Simulation summary

r²SCAN predicts that orthorhombic GdSi (Pnma) has an Im ε_inter at ħω = 0.5 eV of 48, an Im ε_inter at ħω = 0.75 eV of 26, an Im ε_inter at ħω = 1 eV of 21, an Im ε_inter at ħω = 1.25 eV of 17, an Im ε_inter at ħω = 1.5 eV of 17 and an Im ε_inter at ħω = 2 eV of 14.

r²SCAN predicts that Co2CrSi (Fm-3m) has an Im ε_inter at ħω = 3 eV of 28 and an Im ε_inter at ħω = 5 eV of 9.2.

r²SCAN gives cubic Ti6Ga2C (Fm-3m) an Im ε_inter at ħω = 3 eV of 15 and an Im ε_inter at ħω = 5 eV of 6.1.

r²SCAN gives rhombohedral Sc4Pt3Ag (R-3m) an Im ε_inter at ħω = 3 eV of 4.3 and an Im ε_inter at ħω = 5 eV of 13.